DFT results

lithium magnesium germanate (Li2MgGeO4) in Pmn21, No. 31
functional: harmonic phonons in HSE06 (as a correction to r²SCAN's)
HSE06 rms displacement of Ge along one axis at 298 K: 0.0677 Å
Ge phonon band center from HSE06: 301 cm-1